DFT results

At the r2SCAN+SOC level, WAlO4 (Cmmm) (under biaxial strain of +2% in the (001) plane) shows a calculated band gap of 0.00 eV.
At the RS-DDH level, AcSCl (F-43m) shows a calculated band gap of 5.33 eV.
At the revPBE0 level, MgBe3O4 (Cm) shows a calculated band gap of 8.29 eV.
According to HSE06, RbClF (I4/mmm) (lattice fixed to that of KClF) has a calculated band gap of 4.79 eV.
According to r²SCAN, Ca2MgRu2 (Immm) has a calculated band gap of 0.00 eV.
According to OFR2, Mg5CdPt4Au2 (I4/mmm) (at 15 gigapascals) has a calculated band gap of 0.00 eV.
According to rev-vdW-DF2, Cu5In (C2/m) has a calculated band gap of 0.00 eV.
According to r2SCAN+D3(BJ), spinel CdAl2O4 has a calculated band gap of 3.46 eV.
At the HSE12 level, Mg2Cu6C (Fm-3m) shows a calculated band gap of 0.00 eV.
According to LDA, WMoPt2 (Cmmm) has a calculated band gap of 0.00 eV.
According to HSE06, BaSb2Al2O7 (R32) (+2.4% strain along the [11-20] axis, no transverse cell relaxation) has a calculated band gap of 4.50 eV.
At the HSE06 level, LuZrPd2Sb2 (P-3m1) shows a calculated band gap of 0.00 eV.
According to LDA (VWN), LaYSeTe (R3m) has a calculated band gap of 0.00 eV.
According to HSE06, KNa2N9 (C2/m) has a calculated band gap of 5.47 eV.
According to HSE06, InAlPAs (Pmm2) has a calculated band gap of 1.83 eV.
According to HSE06, PbSe2 (Pa-3) (under biaxial strain of +1.2% in the (111) plane) has a calculated band gap of 0.99 eV.